Task: estimate the r2SCAN+rVV10 result for Cs2PbBi [Pbcm].
Answer: states at the Fermi level 0.15 per eV per atom

Q: What does DFT-r2SCAN give for Mg8Rh2In [C2/m]?
A: The states at the Fermi level is 0.30 per eV per atom.

Task: estimate the DFT-r2SCAN result for LaNiCuAl5 [#44].
Answer: states at the Fermi level 0.30 per eV per atom

Q: What does DFT-r2SCAN give for Sc6Rh5In [#71]?
A: The states at the Fermi level is 0.47 per eV per atom.

Q: What does r2SCAN+rVV10 give for Ni2SbSe2 [P63/mmc]?
A: The states at the Fermi level is 0.40 per eV per atom.

Q: What does DFT-r2SCAN give for FeCuGe4 [#140]?
A: The states at the Fermi level is 0.38 per eV per atom.

Q: What does DFT-r2SCAN give for Pd4AgAl [#123]?
A: The states at the Fermi level is 0.41 per eV per atom.

Task: estimate the DFT-r2SCAN result for La2Ir4Sb3As [#115].
Answer: states at the Fermi level 0.52 per eV per atom

Task: estimate the DFT-r2SCAN result for Ni4PdCu3 [P2/c].
Answer: states at the Fermi level 0.88 per eV per atom

Task: estimate the DFT-r2SCAN result for SrNiZn2 [#63].
Answer: states at the Fermi level 0.57 per eV per atom

Q: What does DFT-r2SCAN give for NbV2Ga [#123]?
A: The states at the Fermi level is 0.52 per eV per atom.

Task: estimate the DFT-r2SCAN result for Ba6AuGa2N [#14].
Answer: states at the Fermi level 0.40 per eV per atom

Q: What does DFT-r2SCAN give for ScRh2Sb [Fm-3m]?
A: The states at the Fermi level is 0.92 per eV per atom.

Q: What does DFT-r2SCAN give for CrCoNiRh [Pmmm]?
A: The states at the Fermi level is 0.67 per eV per atom.

Q: What does DFT-r2SCAN give for Pd6Cu5Ge [#65]?
A: The states at the Fermi level is 0.19 per eV per atom.

Q: What does DFT-r2SCAN give for Sc2MgNi2 [#71]?
A: The states at the Fermi level is 0.73 per eV per atom.

Q: What does DFT-r2SCAN give for SrY2Pt9 [#166]?
A: The states at the Fermi level is 0.72 per eV per atom.

Q: What does DFT-r2SCAN give for Ca4MgIn [#12]?
A: The states at the Fermi level is 0.69 per eV per atom.

Task: estimate the r2SCAN+rVV10 result for Y3GaS [P21/m].
Answer: states at the Fermi level 0.49 per eV per atom

Task: estimate the DFT-r2SCAN result for TiRuRh2 [#123].
Answer: states at the Fermi level 1.10 per eV per atom

Task: estimate the DFT-r2SCAN result for CaIr2Zn9 [I41/amd].
Answer: states at the Fermi level 0.36 per eV per atom

Q: What does DFT-r2SCAN give for La2Ir3GaGe4 [#115]?
A: The states at the Fermi level is 0.57 per eV per atom.

Q: What does DFT-r2SCAN give for Ba2Pd5Au5 [#47]?
A: The states at the Fermi level is 0.23 per eV per atom.

Q: What does DFT-r2SCAN give for ScTiFe4 [F-43m]?
A: The states at the Fermi level is 0.41 per eV per atom.